First-principles data

| Formula | Theory | Remark | Segregation energy from its most stable site in bulk Mo (negative if bound) [eV] |
|---|---|---|---|
| F diffusion along the Σ11 (113)[1-10] symmetric tilt grain boundary in bcc Mo | DFT (PBEsol) | the same calculation in r2SCAN missed its lab check | -2.60 |